Simulation summary

ordered W₀.₅Mo₀.₅S₂ (Cmm2, No. 35), nanosheet, 2 layers thick by r²SCAN+D3(BJ) => electron affinity 4.22 eV
LuScS₂Br₂ (Pmm2, No. 25) by rVV10 => bulk modulus 29 GPa
(110) MgNi₂Ga surface (P4/mmm, No. 123), 4.1 Å slab by HISS+SOC => calculated band gap 0.00 eV
Ca2MnN3 (P-1), (001) surface, 11.5 Å film by r²SCAN (remark: doubtful: so small a gap may close between the k-points) => calculated band gap 0.05 eV